{"compound": "an O vacancy with added H near the interface of monoclinic HfO2(001) on amorphous SiO2", "system": "0.7 Å into the monoclinic HfO2 from interface 1", "method": "HISS", "remark": "one site in one model; includes a wider rearrangement of the stack; its rebonding leaves an atom further out short of a bond; the same calculation in HSE06 missed its lab check", "Fermi level above the monoclinic HfO2 VBM at which charge states +1 and -1 have equal formation energy [eV]": 5.50}